Calculated properties

W2AlB2 (space group Cmmm), (041) surface by r2SCAN -> work function 4.65 eV
orthorhombic Tl4Au2Ca5(401) surface (space group Pbam) by r2SCAN -> work function 3.14 eV
hexagonal Ir3Os(30-31) surface (space group P63/mmc) by r2SCAN -> work function 5.43 eV
orthorhombic AgMg3PdP3O12(010) surface (space group Imma) by r²SCAN+rVV10 -> work function 6.53 eV
orthorhombic Pt3IrSi2(100) surface (space group Pmmm) by r2SCAN -> work function 5.14 eV
Y2OsRh (space group Fm-3m), (331) surface by r2SCAN -> work function 3.53 eV
orthorhombic Ta3TiS6(011) surface (space group Cmcm) by r²SCAN+rVV10 -> work function 4.56 eV
Ni6CuGe (space group Fm-3m), (110) surface by r2SCAN -> work function 4.45 eV